BaAg₆Ga₂ [No. 123] was studied in r2SCAN, where its permittivity at 633 nm (ε1) equals -13 and its permittivity at 633 nm (ε2) equals 17.
TlCuPdF₅ [No. 74] was studied in r2SCAN+U, where its sizes of spin moments (with spin-orbit coupling, Cu) equals 0.81 μB.
Within r2SCAN, La₂SnSi [No. 38] is found to have a shear modulus of 35.0 GPa, a Young's modulus of 88.2 GPa, a Poisson ratio of 0.26, a density of 6.07 g/cm³, a hydrostatic bulk modulus of 60.1 GPa and a universal anisotropy index of 0.68.
Within r2SCAN shifted to the HSE06 gap, Li₂AgP₂O₇ [No. 15] is found to have a calculated onset above band gap of 0.05 eV, an onset of direct absorption at 10 per μm of 2.46 eV, a direct absorption at 589 nm of 0.00 per μm and an efficiency of an ideal solar cell 0.5 μm thick by direct absorption of 5.3 %.